r²SCAN run on BiPdTi (space group I4/mmm) finished: nearest-neighbour Ti–Pd distance = 2.76 Å, nearest-neighbour Pd–Bi distance = 2.96 Å
r²SCAN run on Bi2InPd7Te2 (space group I4/mmm) finished: nearest-neighbour Pd–Te distance = 2.68 Å, nearest-neighbour Pd–Bi distance = 2.71 Å, nearest-neighbour Pd–In distance = 2.82 Å
r²SCAN run on Ti8C3As2N3 (space group P-3m1) finished: nearest-neighbour Ti–C distance = 2.10 Å, nearest-neighbour Ti–N distance = 2.11 Å, nearest-neighbour Ti–As distance = 2.59 Å
r²SCAN run on InMg3Sr2 (space group R-3m) finished: shortest Mg–Mg distance = 3.15 Å, nearest-neighbour Mg–In distance = 3.19 Å, nearest-neighbour Sr–In distance = 3.69 Å
r²SCAN run on PdFe3N (space group Pm-3m) finished: nearest-neighbour Fe–N distance = 1.92 Å, nearest-neighbour Fe–Pd distance = 2.72 Å
r²SCAN run on Mo2Ti4Si5 (space group Ibam) finished: nearest-neighbour Mo–Si distance = 2.43 Å, shortest Si–Si distance = 2.47 Å, shortest Ti–Ti distance = 2.51 Å, nearest-neighbour Ti–Si distance = 2.53 Å
r²SCAN run on Ir2CaSi (space group I4_1/amd) finished: nearest-neighbour Ir–Si distance = 2.35 Å, nearest-neighbour Ca–Ir distance = 3.06 Å
r²SCAN run on NaCu3TiSe4 (space group P-43m) finished: nearest-neighbour Ti–Se distance = 2.37 Å, nearest-neighbour Cu–Se distance = 2.49 Å, nearest-neighbour Na–Se distance = 2.70 Å
r²SCAN run on Ni2TmP2 (space group I4/mmm) finished: nearest-neighbour Ni–P distance = 2.25 Å, nearest-neighbour Tm–P distance = 2.94 Å
r²SCAN+rVV10 run on Tl6AtBr5 (space group C2/m) finished: nearest-neighbour Tl–Br distance = 3.22 Å, nearest-neighbour Tl–At distance = 3.46 Å
r²SCAN run on Al5PdIr4 (space group P4/mmm) finished: nearest-neighbour Ir–Al distance = 2.58 Å, nearest-neighbour Pd–Al distance = 2.66 Å
r²SCAN run on BaH2TeO2F4 (space group Pmn21) finished: nearest-neighbour H–O distance = 0.98 Å, nearest-neighbour Te–F distance = 1.97 Å, nearest-neighbour Ba–F distance = 2.58 Å
r²SCAN+rVV10 run on InNdCaBr6 (space group P-31c) finished: nearest-neighbour Ca–Br distance = 2.88 Å, nearest-neighbour Nd–Br distance = 2.89 Å, nearest-neighbour In–Br distance = 3.25 Å
r²SCAN+U run on CuCaRb2F6 (space group P4/mmm) finished: nearest-neighbour Cu–F distance = 1.95 Å, nearest-neighbour Ca–F distance = 2.22 Å, nearest-neighbour Rb–F distance = 2.95 Å
r²SCAN run on SnNi4Y (space group F-43m) finished: shortest Ni–Ni distance = 2.46 Å, nearest-neighbour Ni–Sn distance = 2.90 Å, nearest-neighbour Y–Ni distance = 2.90 Å
r²SCAN run on Zn3PdNi2 (space group P4/mmm) finished: nearest-neighbour Ni–Zn distance = 2.48 Å, nearest-neighbour Pd–Zn distance = 2.64 Å
r²SCAN run on SrCa2P2O8 (space group R-3m) finished: nearest-neighbour P–O distance = 1.54 Å, nearest-neighbour Ca–O distance = 2.32 Å, nearest-neighbour Sr–O distance = 2.52 Å
r²SCAN run on Cu2YAs2 (space group P-3m1) finished: nearest-neighbour Cu–As distance = 2.42 Å, nearest-neighbour Y–As distance = 2.90 Å
r²SCAN run on GaPd6Mg (space group Cmmm) finished: nearest-neighbour Pd–Ga distance = 2.53 Å, nearest-neighbour Mg–Pd distance = 2.70 Å
r²SCAN+rVV10 run on GaSCl (space group Pmn2_1) finished: nearest-neighbour Ga–Cl distance = 2.13 Å, nearest-neighbour Ga–S distance = 2.31 Å
r²SCAN+rVV10 run on AgYSrSe3 (space group C2/m) finished: nearest-neighbour Ag–Se distance = 2.63 Å, nearest-neighbour Y–Se distance = 2.86 Å, nearest-neighbour Sr–Se distance = 3.09 Å
r²SCAN run on CaY2Ag (space group P4mm) finished: nearest-neighbour Y–Ag distance = 3.08 Å, nearest-neighbour Ca–Ag distance = 3.25 Å, shortest Y–Y distance = 3.56 Å
r²SCAN run on RhSrAs2 (space group Imm2) finished: nearest-neighbour Rh–As distance = 2.44 Å, shortest As–As distance = 2.57 Å, nearest-neighbour Sr–As distance = 3.16 Å
r²SCAN run on Mg4CuAu2 (space group R-3m) finished: nearest-neighbour Mg–Au distance = 2.72 Å, nearest-neighbour Mg–Cu distance = 2.76 Å
r²SCAN run on Ir4La2AsP3 (space group P-4m2) finished: nearest-neighbour Ir–P distance = 2.38 Å, nearest-neighbour Ir–As distance = 2.41 Å, nearest-neighbour La–As distance = 3.20 Å
r²SCAN+rVV10 run on Ba4AuGa (space group P4/mmm) finished: nearest-neighbour Ba–Au distance = 3.42 Å, nearest-neighbour Ba–Ga distance = 3.45 Å
r²SCAN+rVV10 run on C24H12N2S2 (space group P-1) finished: nearest-neighbour C–H distance = 1.08 Å, nearest-neighbour C–N distance = 1.16 Å, shortest C–C distance = 1.37 Å, nearest-neighbour C–S distance = 1.69 Å
r²SCAN run on B33 PtHf (space group Cmcm) finished: nearest-neighbour Hf–Pt distance = 2.74 Å
r²SCAN run on BaBe2B2O6 (space group C2/c) finished: nearest-neighbour B–O distance = 1.37 Å, nearest-neighbour Be–O distance = 1.61 Å, nearest-neighbour Ba–O distance = 2.78 Å
r²SCAN+rVV10 run on La4SbTe3 (space group I4/mmm) finished: nearest-neighbour La–Sb distance = 3.19 Å, nearest-neighbour La–Te distance = 3.24 Å
r²SCAN+rVV10 run on WNi2Se4 (space group I-42m) finished: nearest-neighbour Ni–Se distance = 2.35 Å, nearest-neighbour W–Se distance = 2.37 Å
r²SCAN run on ZnFe4Nb (space group F-43m) finished: shortest Fe–Fe distance = 2.38 Å, nearest-neighbour Fe–Zn distance = 2.80 Å, nearest-neighbour Nb–Fe distance = 2.80 Å